DFT results

crystal & symmetry & system & functional & remark & result \\
\hline
amorphous Al2O3 with 7.2 OH per nm² & - & reaction O-H* + MoO2Cl2 → O-MoO2Cl* + HCl at a full inhibitor layer of butylamine (bound by BuNH2 + OH* → C4H10N* + H2O; 3.6 per nm²), less one molecule per cell,, 1.11 nm² cell & ωB97M-V//r2SCAN+rVV10 & not checked against measurements; one patch of a glass that a learned potential made; the separated products may be too high; the slab has a lower form & ΔE_r for non-interacting reactants going to non-interacting products -0.47 eV \\
gaseous SeOCl⁻ & - & triplet, anion of: chlorooxoselenium & ωB97M-V//ωB97X-D3(BJ) & a ground state's spin is unsure & E(singlet) − E(triplet) 0.04 eV \\
HfF4 (bulk) & C2/c & etch reaction HfF4(s) + 3 CH3OH(g) → HfF(OCH3)3(g) + 3 HF(g) & r2SCAN+rVV10 & - & ΔE_overall per atom removed 4.04 eV \\
CH3-functionalized a-SiO2 with 4.1 Si-CH3 sites per nm² & - & C atom (in a molecule with no bond to the surface; bonded to 3 H and C; 3.5 Å above the adsorbate-free surface's top heavy atom; one of 2 alike) of intact adsorbed (3-aminopropyl)triethoxysilane, coverage = 0.69/nm2 & r2SCAN ΔSCF on r2SCAN+rVV10 geometries & its lab check passed, but had no case like this; one small patch, and a learned potential made the glass & C 1s BE (vs. E_vac of the adsorbate-free surface, one-point calibration to experiment) 290.13 eV \\
neutral F atom interacting with a neutral Te atom in vacuum & - & most stable electronic state found within the spin-unrestricted approach & scalar-relativistic r2SCAN & - & total spin squared ⟨S²⟩ at an interatomic distance of 0.5 Å 0.76; total spin squared ⟨S²⟩ at an interatomic distance of 0.6 Å 0.76; total spin squared ⟨S²⟩ at an interatomic distance of 0.7 Å 0.76; total spin squared ⟨S²⟩ at an interatomic distance of 0.8 Å 0.75; total spin squared ⟨S²⟩ at an interatomic distance of 0.9 Å 0.76; total spin squared ⟨S²⟩ at an interatomic distance of 1 Å 0.76 \\
wurtzite AlN(0001) film sandwiched between two Al(111) electrodes under short-circuit boundary conditions & - & thickness = 10 cation planes, misfit strain applied to the fcc Al electrodes, abrupt interfaces and a single domain assumed & TASK on r2SCAN+rVV10 geometries & not checked against measurements; an electrode reconstructed & out-of-plane electric field in the film (negative when opposite to the polarization) 0.6 MV/cm \\
unsupported 8-cation-layer HfO2 (100) slab cleaved from the antipolar Pbca phase & - & indices in the a, b, c = 10.0, 5.2, 5.0 Å setting, adsorbate-free & HSE06 on r2SCAN+rVV10 geometries & not checked against measurements & surface energy per unit area (mean of both faces) 1.95 J/m²; excess energy over the monoclinic bulk crystal (space group P21/c) 457.7 meV per cation; energy of the parent bulk crystal relative to the bulk monoclinic (P21/c) phase 57.8 meV per cation; magnitude of the vacuum-level step across the film 0.00 eV \\
gas-phase dissociative attachment (e + MnI(CO)5 → CO + MnI(CO)4⁻) & - & - & ωB97M-V//ωB97X-D3(BJ) & not checked against measurements & 0 K thermochemical limit for the reaction -1.09 eV \\
Co(0001)-supported Ru5 cluster & - & unreacted with the surface & RPBE & the same calculation in r2SCAN+rVV10 missed its lab check & energy of the heaped or upright form less the flat-lying form 0.61 eV \\
reactant complex of the gas-phase reaction Hf(CH3O)(MeCp)2(CH3) + SiH3NHSiH3 → Hf(N(SiH3)2)(CH3O)(MeCp)(CH3) + MeCpH & - & singlet; second reactant: a molecular model of an imide bridge; surface modeled: silicon nitride; MeCpH: 1-methylcyclopentadiene & ωB97X-D3(BJ) & - & r(H–C) for the bond made in the reaction 3.22 Å; Mayer bond order (MBO) of the H–C bond created during the reaction 0.00 \\
a-Ta2O5 with an OH site density of 4.7 sites/nm² & - & reaction MoCl5 → MoCl4* + Cl* at a full inhibitor layer of aniline (bound by aniline + OH* → C6H6N* + H2O; 3.9 per nm²), surface cell area 1.27 nm², p = 10 Pa & transition-state theory on rev-vdW-DF2//r2SCAN+rVV10 & not checked against measurements; from a constrained structure, not a true saddle; its electronic state is in doubt; one patch of a glass that a learned potential made; the adsorbed precursor is ionized, so this holds only at about one per cell; the constraint may raise the top; the slab has a lower form; with estimated vibrations & log10[k(400 °C)/s⁻¹] for the adsorbed precursor state reacting -5.4 \\
aqueous conversion of [Sc(SO4)(H2O)5]⁺ (pentagonal bipyramidal, singlet, ligand bound by 2 sulfuryl O) to [Sc(SO4)(H2O)7]⁺ (square antiprismatic, singlet, ligand bound by 1 sulfuryl O) & - & balanced by liquid water; ligand, in any protonation state: sulfate & ωB97M-V/SMD//B3LYP-D4 with no outer waters & not checked against measurements & standard Gibbs energy change (ΔG°, 25 °C) 27.9 kJ mol⁻¹ \\
IrSi & Pnma & randomly placed Ir vacancies, 12.0 per 100 lattice sites, or 24% of the Ir sites & GGA-PBEsol & a cell changed shape, which a film might not allow & density of states at the Fermi level 0.27 states/(eV atom) \\
Mg and Sn co-doped wurtzite GaN (8.33% and 8.33% of cation sites, respectively) & - & cell and ions relaxed to zero stress, single Ga40Mg4Sn4N48 SQS cell & r2SCAN+rVV10 & - & mean Z*_⊥(Ga), perpendicular to c 2.65 e; mean Z*_zz of Ga (z ∥ c) 2.78 e; mean Z*_⊥(Mg), perpendicular to c 1.86 e; mean Z*_zz of Mg (z ∥ c) 2.02 e; mean Z*_⊥(Sn), perpendicular to c 3.27 e; mean Z*_zz of Sn (z ∥ c) 3.38 e \\
SiH2 on Si-terminated RhSi(011) (MnP prototype, axes b < a < c) & - & - & rev-vdW-DF2 & this method missed its lab check & formation energy relative to SiH4(g) and H2(g) -0.95 eV \\
aqueous cleavage of the Sb-O bond of Sb(OH)2-OSb(OH)2 (a cluster model of the native oxide of a III-V compound of Sb) by H3PO4 & - & 3 additional explicit H₂O, etchant at 1 mol L⁻¹, alternative pathway (associative) rather than the lowest found & PBE0-D3(BJ)/SMD//B3LYP-D4 & this method missed its lab check; rough, as a constrained structure stands in for a saddle & overall free-energy barrier ΔG‡ (25 °C, largest climb from the reactants or any earlier minimum) 18.8 kJ mol⁻¹ \\